{"formula": "intermediate in the aqueous cleavage of the Si-O bond of Si(OH)3-OH by acid hydrolysis with H3O⁺", "case": "4 further explicit waters, etchant at 1 mol/L, associative path; at this point: adduct", "xc": "ωB97M-V/SMD//B3LYP-D4", "WBI of the Si–O bond to the leaving group": 0.43, "IAO atomic charge at the Si centre [e]": 1.90, "IAO atomic charge on the departing O atom [e]": -0.71}
{"formula": "second intermediate in the aqueous cleavage of the Si-O bond of SiF3-OAl(OH)3⁻ (a cluster model of a silicate of Al) by H3PO4", "case": "3 further explicit waters, etchant at 1 mol/L, associative path; at this point: adduct", "xc": "ωB97M-V/SMD//B3LYP-D4", "WBI of the Si–O bond to the leaving group": 0.59, "IAO atomic charge at the Si centre [e]": 2.02, "IAO atomic charge on the departing O atom [e]": -0.88}
{"formula": "the third transition state in the aqueous cleavage of the Si-O bond of Si(OSiH3)3-OH (a cluster model of SiO2) by HO2⁻ (keeping its O-O bond)", "case": "3 further explicit waters, etchant at 1 mol/L, associative path; at this point: Si-O breaks", "xc": "ωB97M-V/SMD//B3LYP-D4", "WBI of the Si–O bond to the leaving group": 0.24, "IAO atomic charge at the Si centre [e]": 1.86, "IAO atomic charge on the departing O atom [e]": -0.74}
{"formula": "fourth transition state in the aqueous cleavage of the Si-O bond of SiF3-OAl(OH)2(H2O) (a cluster model of a silicate of Al) by HF2⁻", "case": "3 further explicit waters, etchant at 1 mol/L, associative path; at this point: Si-O breaks", "xc": "ωB97M-V/SMD//B3LYP-D4", "WBI of the Si–O bond to the leaving group": 0.05, "IAO atomic charge at the Si centre [e]": 2.08, "IAO atomic charge on the departing O atom [e]": -0.97}
{"formula": "the third transition state in the aqueous cleavage of the Si-O bond of Si(CF3)(OH)2-OSiH3 (a cluster model of a low-k film or a silane's monolayer) by HF2⁻", "case": "3 further explicit waters, etchant at 1 mol/L, associative path; at this point: Si-O breaks", "xc": "ωB97M-V/SMD//B3LYP-D4", "WBI of the Si–O bond to the leaving group": 0.21, "IAO atomic charge at the Si centre [e]": 1.79, "IAO atomic charge on the departing O atom [e]": -0.87}
{"formula": "fourth transition state in the aqueous cleavage of the Si-O bond of Si(CH3)(OH)2-OSi(OH)3 (a cluster model of a low-k organosilicate) by HF2⁻ with NH4⁺", "case": "3 further explicit waters, etchant at 1 mol/L, its parts already together, associative path; at this point: Si-O breaks", "xc": "ωB97M-V/SMD//B3LYP-D4", "WBI of the Si–O bond to the leaving group": 0.19, "IAO atomic charge at the Si centre [e]": 1.86, "IAO atomic charge on the departing O atom [e]": -0.89}
{"formula": "Int-1 of the acidic (H3O⁺) hydrolysis of Si–O in the SiO2 model cluster Si(OH)F2–OSiH3 (aqueous)", "case": "6 further explicit waters, etchant at 1 mol/L, associative path; at this point: adduct", "xc": "ωB97M-V/SMD//B3LYP-D4", "WBI of the Si–O bond to the leaving group": 0.67, "IAO atomic charge at the Si centre [e]": 1.98, "IAO atomic charge on the departing O atom [e]": -1.01}
{"formula": "first transition state in the aqueous cleavage of the Si-O bond of Si(OH)2-O in the ring Si(OH)2O(SiH2O) (a cluster model of strained SiO2) by HO2⁻ (keeping its O-O bond)", "case": "3 further explicit waters, etchant at 1 mol/L, associative path; at this point: Si-O forms", "xc": "ωB97M-V/SMD//B3LYP-D4", "WBI of the Si–O bond to the leaving group": 0.64, "IAO atomic charge at the Si centre [e]": 1.89, "IAO atomic charge on the departing O atom [e]": -1.03, "WBI of the forming Si–O bond": 0.09}
{"formula": "first intermediate of Si-O bond rupture in Si(OSiH3)(OH)F-OSiH3 (cluster representation of SiO2) by H3PO4 and H3O⁺ in water", "case": "3 further explicit waters, etchant at 1 mol/L, its parts already together, associative path; at this point: adduct", "xc": "ωB97M-V/SMD//B3LYP-D4", "WBI of the Si–O bond to the leaving group": 0.70, "IAO atomic charge at the Si centre [e]": 1.92, "IAO atomic charge on the departing O atom [e]": -1.02}
{"formula": "first intermediate in the aqueous cleavage of the Si-O bond of Si(OH)3-OAs(OH)2 (a cluster model of arsenic-doped oxide) by HF with HCl", "case": "3 further explicit waters, etchant at 1 mol/L, its parts already together, associative path; at this point: adduct", "xc": "ωB97M-V/SMD//B3LYP-D4", "WBI of the Si–O bond to the leaving group": 0.67, "IAO atomic charge at the Si centre [e]": 1.91, "IAO atomic charge on the departing O atom [e]": -0.95, "Wiberg bond order of the new Si–F bond": 0.52}
{"formula": "fourth intermediate in the aqueous cleavage of the Si-O bond of Si(NH2)(OH)2-OSiH3 (a cluster model of silicon oxynitride) by H3PO4 with H3O⁺", "case": "3 further explicit waters, etchant at 1 mol/L, its parts already together, associative path; at this point: adduct", "xc": "ωB97M-V/SMD//B3LYP-D4", "WBI of the Si–O bond to the leaving group": 0.69, "IAO atomic charge at the Si centre [e]": 1.86, "IAO atomic charge on the departing O atom [e]": -1.02}
{"formula": "intermediate in the aqueous cleavage of the Si-O bond of SiH3-OH by water (helped by H3PO4)", "case": "3 further explicit waters, etchant at 1 mol/L, associative path; at this point: adduct", "xc": "ωB97M-V/SMD//B3LYP-D4", "WBI of the Si–O bond to the leaving group": 0.38, "IAO atomic charge at the Si centre [e]": 0.98, "IAO atomic charge on the departing O atom [e]": -0.71}
{"formula": "third reaction intermediate for OH⁻-induced rupture of the Si-O bond in a Si(OH)2F-OSiH3 cluster representing SiO2, in aqueous solution", "case": "6 further explicit waters, etchant at 1 mol/L, associative path; at this point: adduct", "xc": "ωB97M-V/SMD//B3LYP-D4", "WBI of the Si–O bond to the leaving group": 0.52, "IAO atomic charge at the Si centre [e]": 1.90, "IAO atomic charge on the departing O atom [e]": -1.02}
{"formula": "the second transition state in the aqueous cleavage of the Si-O bond of Si(OH)3-OAl(OH)2(H2O) (a cluster model of a silicate of Al) by H3PO4", "case": "3 further explicit waters, etchant at 1 mol/L, associative path; at this point: Si-O breaks", "xc": "ωB97M-V/SMD//B3LYP-D4", "WBI of the Si–O bond to the leaving group": 0.21, "IAO atomic charge at the Si centre [e]": 1.91, "IAO atomic charge on the departing O atom [e]": -0.91}
{"formula": "first transition state in the aqueous cleavage of the Si-O bond of Si((CH2)3NH2)(OH)2-OSiH3 (a cluster model of a low-k film or a silane's monolayer) by water (helped by H3PO4)", "case": "3 further explicit waters, etchant at 1 mol/L, associative path; at this point: Si-O forms and H transfer", "xc": "ωB97M-V/SMD//B3LYP-D4", "WBI of the Si–O bond to the leaving group": 0.56, "IAO atomic charge at the Si centre [e]": 1.78, "IAO atomic charge on the departing O atom [e]": -1.04, "WBI of the forming Si–O bond": 0.44}
{"formula": "the first intermediate in the aqueous cleavage of the Si-O bond of Si(OSi(OH)3)2(OH)-OSi(OH)3 (a cluster model of SiO2) by H3PO4", "case": "3 further explicit waters, etchant at 1 mol/L, associative path; at this point: adduct", "xc": "ωB97M-V/SMD//B3LYP-D4", "WBI of the Si–O bond to the leaving group": 0.64, "IAO atomic charge at the Si centre [e]": 1.88, "IAO atomic charge on the departing O atom [e]": -1.02}
{"formula": "second intermediate species formed when an aqueous OH⁻ ion breaks the silicon–oxygen bond of the SiO2 model compound SiF3-OSiH3", "case": "2 further explicit waters, etchant at 1 mol/L, associative path; at this point: adduct", "xc": "ωB97M-V/SMD//B3LYP-D4", "WBI of the Si–O bond to the leaving group": 0.60, "IAO atomic charge at the Si centre [e]": 1.94, "IAO atomic charge on the departing O atom [e]": -1.04}
{"formula": "second transition state in the aqueous cleavage of the Si-O bond of Si(CH3)2(OH)-OSiH3 (a cluster model of a low-k organosilicate) by HF2⁻ with NH4⁺", "case": "3 further explicit waters, etchant at 1 mol/L, its parts already together, associative path; at this point: Si-O breaks and H transfer", "xc": "ωB97M-V/SMD//B3LYP-D4", "WBI of the Si–O bond to the leaving group": 0.21, "IAO atomic charge at the Si centre [e]": 1.72, "IAO atomic charge on the departing O atom [e]": -0.90}